Simulation summary

hybrid DFT (HSE06) gives amorphous (SrO)$_{0.458}$(SiO$_{2}$)$_{0.425}$(Al$_{2}$O$_{3}$)$_{0.117}$ (remark: a learned potential made the glass) a calculated band gap (tail states included) of 5.184 eV. hybrid DFT (HSE06) predicts that amorphous (Al$_{2}$O$_{3}$)$_{0.316}$(SiO$_{2}$)$_{0.553}$(MgO)$_{0.132}$ (remark: a learned potential made the glass) has a calculated band gap (tail states included) of 5.657 eV. hybrid DFT (HSE06) predicts that amorphous (SiO$_{2}$)$_{0.969}$(Ta$_{2}$O$_{5}$)$_{0.031}$ (remark: a learned potential made the glass) has a calculated band gap (tail states included) of 5.811 eV. hybrid DFT (HSE06) gives amorphous Si$_{0.49}$Al$_{0.43}$Ta$_{0.08}$O$_{1.111}$N$_{0.476}$ (remark: a learned potential made the glass) a calculated band gap (tail states included) of 4.073 eV. hybrid DFT (HSE06) gives amorphous (SiO$_{2}$)$_{0.831}$(Al$_{2}$O$_{3}$)$_{0.093}$(MgO)$_{0.077}$ (remark: a learned potential made the glass) a calculated band gap (tail states included) of 5.728 eV. hybrid DFT (HSE06) gives amorphous (SiO$_{2}$)$_{0.795}$(Y$_{2}$O$_{3}$)$_{0.157}$(Al$_{2}$O$_{3}$)$_{0.048}$ (remark: a learned potential made the glass) a calculated band gap (tail states included) of 6.007 eV. DFT (r2SCAN) gives amorphous Si50Al26Y24 oxynitride with 31% N (remark: a learned potential made the glass) a calculated band gap (tail states included) of 3.462 eV. hybrid DFT (HSE06) gives amorphous (SiO$_{2}$)$_{0.702}$(SrO)$_{0.251}$(Al$_{2}$O$_{3}$)$_{0.047}$ (remark: a learned potential made the glass) a calculated band gap (tail states included) of 5.586 eV. hybrid DFT (HSE06) gives amorphous (SiO$_{2}$)$_{0.62}$(MgO)$_{0.38}$ (remark: a learned potential made the glass) a calculated band gap (tail states included) of 5.514 eV. hybrid DFT (HSE06) predicts that amorphous Si$_{0.69}$Ta$_{0.31}$O$_{1.967}$N$_{0.126}$ (remark: a learned potential made the glass) has a calculated band gap (tail states included) of 4.307 eV. hybrid DFT (HSE06) gives amorphous (SiO$_{2}$)$_{0.59}$(MgO)$_{0.254}$(Y$_{2}$O$_{3}$)$_{0.092}$(Sc$_{2}$O$_{3}$)$_{0.064}$ (remark: a learned potential made the glass) a calculated band gap (tail states included) of 5.689 eV. DFT (r2SCAN) gives amorphous (La$_{2}$O$_{3}$)$_{0.496}$(Al$_{2}$O$_{3}$)$_{0.185}$(SiO$_{2}$)$_{0.319}$ (remark: a learned potential made the glass) a calculated band gap (tail states included) of 4.232 eV. hybrid DFT (HSE06) gives amorphous Si$_{0.79}$Mg$_{0.21}$O$_{1.302}$N$_{0.325}$ (remark: a learned potential made the glass) a calculated band gap (tail states included) of 4.565 eV. hybrid DFT (HSE06) predicts that amorphous Si$_{0.64}$Y$_{0.36}$O$_{1.635}$N$_{0.123}$ (remark: a learned potential made the glass) has a calculated band gap (tail states included) of 5.212 eV. hybrid DFT (HSE06) predicts that amorphous (SiO$_{2}$)$_{0.693}$(Al$_{2}$O$_{3}$)$_{0.307}$ (remark: a learned potential made the glass) has a calculated band gap (tail states included) of 5.736 eV. DFT (r2SCAN) gives amorphous Si80Y15Al5 oxynitride with 23% N (remark: a learned potential made the glass) a calculated band gap (tail states included) of 3.793 eV. hybrid DFT (HSE06) predicts that amorphous (SiO$_{2}$)$_{0.844}$(La$_{2}$O$_{3}$)$_{0.081}$(Al$_{2}$O$_{3}$)$_{0.075}$ (remark: a learned potential made the glass) has a calculated band gap (tail states included) of 5.833 eV. hybrid DFT (HSE06) gives amorphous Si$_{0.59}$Y$_{0.41}$O$_{1.113}$N$_{0.455}$ (remark: a learned potential made the glass) a calculated band gap (tail states included) of 4.339 eV. hybrid DFT (HSE06) gives amorphous (SiO$_{2}$)$_{0.742}$(Y$_{2}$O$_{3}$)$_{0.214}$(Al$_{2}$O$_{3}$)$_{0.044}$ (remark: a learned potential made the glass) a calculated band gap (tail states included) of 5.859 eV. hybrid DFT (HSE06) gives amorphous La37Si34Al19Ta10 oxide (remark: a learned potential made the glass) a calculated band gap (tail states included) of 5.629 eV. hybrid DFT (HSE06) gives amorphous (SiO$_{2}$)$_{0.527}$(La$_{2}$O$_{3}$)$_{0.203}$(Ta$_{2}$O$_{5}$)$_{0.149}$(TiO$_{2}$)$_{0.122}$ (remark: a learned potential made the glass) a calculated band gap (tail states included) of 4.834 eV. DFT (r2SCAN) predicts that amorphous La$_{0.53}$Si$_{0.37}$Al$_{0.1}$O$_{1.491}$N$_{0.13}$ (remark: a learned potential made the glass) has a calculated band gap (tail states included) of 3.860 eV. hybrid DFT (HSE06) predicts that amorphous (Al$_{2}$O$_{3}$)$_{0.488}$(Sc$_{2}$O$_{3}$)$_{0.165}$(SiO$_{2}$)$_{0.264}$(SrO)$_{0.083}$ (remark: a learned potential made the glass) has a calculated band gap (tail states included) of 5.490 eV. DFT (r2SCAN) gives amorphous (Al$_{2}$O$_{3}$)$_{0.299}$(SiO$_{2}$)$_{0.571}$(TiO$_{2}$)$_{0.13}$ (remark: a learned potential made the glass) a calculated band gap (tail states included) of 3.202 eV. hybrid DFT (HSE06) predicts that amorphous Al39Ta35Si26 oxide (remark: a learned potential made the glass) has a calculated band gap (tail states included) of 4.901 eV. hybrid DFT (HSE06) gives amorphous Si$_{0.71}$Al$_{0.29}$O$_{0.986}$N$_{0.579}$ (remark: a learned potential made the glass) a calculated band gap (tail states included) of 4.795 eV. hybrid DFT (HSE06) predicts that amorphous SiYTaO$_{x}$ (Si:Y:Ta = 77:14:9) (remark: a learned potential made the glass) has a calculated band gap (tail states included) of 5.592 eV.